Compound; Space group; Case; Method; Calculated band gap Eg [eV]; experimental value
monoclinic Ta9Sn2Pb; C2/m, #12; (100) biaxial strain, ε = -3.6%; HSE03+SOC; 0.00; -
ScGe; Cmcm; +1.5% shear strain between [001] and [100]; HISS; 0.00; -
tetragonal Mn2AuGe; P4/mmm, #123; -; DFT-PBEsol; 0.00; -
orthorhombic MgSiPSb; I212121, #24; keeping the MgSiPAs lattice; DFT-HSE06; 1.01; -
CsCl-type CoFe; -; -; HLE17; 0.00; CoFe (phase not stated): band gap = 0 eV (metallic, no gap)
trigonal SnGe2; P-3m1, #164; -; WC; 0.00; -
trigonal CdPbSeTe; P3m1, #156; at 1.5 gigapascals; HSE06+D3(BJ); 0.28; -
tetragonal NaAcPb2Se4; I4/mmm, #139; -; DFT-HSE06; 1.33; -